First-principles data

1. Ba2Fe3O7 in Cmc21, orthorhombic: r²SCAN net moment 0.00 μB/atom
2. Ti6MnGe in P21/m, monoclinic: r²SCAN energy of formation -0.24 eV/atom
3. Y12Fe5Pb in Immm, (100) surface: LDA work function 3.02 eV
4. Li2InAlTe4 in I-4: HSE computed least direct gap 2.73 eV